Simulation summary

Crystal  Space group  Case  Theory  Remark  Conduction-band effective mass [m0]  experiment
NaInS₂  No. 166  -  PBE  doubtful  0.41  -
ScSnGeSbS5  P3m1  -  rVV10  -  0.70  -
Cs₄HFI₂  No. 65  -  SCAN  -  0.66  -
InGa5P3SbAs2  Pm  -  MS2  -  0.09  -
Mg₂CdSe₂S  No. 36  -  GLLB-SC  -  0.25  -
Na₄BrF₃  No. 221  -  vdW-DF-cx  -  0.47  -
rock-salt CdS  Fm-3m  -  r2SCAN  -  0.23  CdS (P63mc): electron mass 0.2 m_e (300 K)
ordered In₀.₅GaAl₀.₅O₃  No. 8  -  PBE  -  0.25  -
ordered GeS₀.₂₅Te₀.₂₅Se₀.₅  No. 6  -  r2SCAN+rVV10  -  0.29  -
delta-gallium(II) selenide  No. 186  two-dimensional crystal, layer count 1  r2SCAN+D3(BJ)  -  0.17  -
Al₄In₂As₅P  No. 8  -  PBEsol+D3  -  0.08  -
Ba₄Cl₃F₅  No. 6  -  PBEsol  -  0.76  -
MgCd2Cl6  P-31m  sheet, 1 layer  GLLB-SC  -  0.60  -
Ga2AlP2As  P3m1  -  PBE+D3  doubtful  0.38  -
Cu₂AgTeS₃Cl  No. 8  -  PBE  doubtful  0.42  -
HfSnGe₂Si₄O₁₆  No. 5  -  PBE  -  0.75  -
InAl3P4  Cm  -  WC  -  0.40  -
CsRbPt₃S₄  No. 42  -  PBE  doubtful  1.11  -
Cs2Pb2IBr5  I4/mmm  -  PBE+D3(BJ)  -  0.20  -
BiInSe₃  No. 11  -  PBE+D3(BJ)  -  0.18  -
CdInGaO4  Imma  -  revPBE+D3(BJ)  -  0.17  -
YScIn₂N₄  No. 166  -  LDA  doubtful  0.59  -
Bi2Sb2STe2Se3  Pm  -  PBE+D3  doubtful: the gap is so narrow that the bands may be inverted  0.15  -
ordered Ga₁.₅Al₀.₅BP₃  No. 8  -  PBE  doubtful  0.37  -
Cs2SnCl3I3  Fmm2  -  LDA  -  0.39  -
ordered ScTa₀.₅Nb₀.₅O₄  No. 3  -  PBEsol  -  1.98  -
Cs₂PbSnIBr₅  No. 47  -  revPBE+D3(BJ)  -  0.16  -
CdI2-type hafnium(IV) selenide  -  -  GLLB-SC  -  0.47  -
Sn₃V₂O₈  No. 5  two-dimensional crystal, 2L  rev-vdW-DF2  -  2.59  -
Cs₂PtClF₅  No. 107  -  r2SCAN  -  1.79  -
ordered Hf₀.₅Zr₀.₅PCl  No. 6  two-dimensional crystal, 2L  PBE+D3(BJ)  doubtful  5.01  -
YNbO₄ (yttrium orthoniobate)  No. 4  -  PBEsol  -  1.92  -